Simulation summary

BaIr2In9 in P6/mmm, Zn substituting for In (10-fold site), 1 in 18 | r2SCAN+SOC (remark: doubtful: it includes the strain energy of another functional's geometry) | energy of substitution: 0.29 eV
FeCu2Al4 in R-3m, (0001) surface, 13.2 Å film | GGA-PBEsol | specific surface energy: 1.58 J m⁻²